According to HSE06, the neutral germanium vacancy (4-fold site) in ordered LaRh2Ge1.5Si0.5 in P-4m2 (40-atom host supercell, chemical potentials taken from the elemental phases) (remark: doubtful: it includes the strain energy of another functional's geometry) has an energy of formation of 1.85 eV.